The reaction O-H* + O-La(OH)2* → (O)2La(OH)* + H2O (condensation; following O-H* + LaCp3 → O-La(C5H5)2* + CpH and then O-La(C5H5)2* + H2O → O-La(C5H5)(OH)* + CpH and then O-La(C5H5)(OH)* + H2O → O-La(OH)2* + CpH; the grafted La is bonded to two O and three OH of the surface) on amorphous SiO2 with 4.1 OH per nm² (1.45 nm² cell) was studied in r²SCAN+rVV10 (remark: one patch of a glass that a learned potential made; other bonds change too; charges from the smooth valence density), where its Bader charge Q<sub>B</sub> (reacting H, TS) equals 0.66 e and its Bader charge Q<sub>B</sub> (reacting La, TS) equals 2.25 e.